Calculated properties

S on Si's site near the interface of SiO2 on Si(001) (model 3), in the silicon, 3.7 Å away from interface 1 by HSE06 (remark: one site in one model; this method missed its lab check) → transition level above valence band of Si (+1/0) 0.70 eV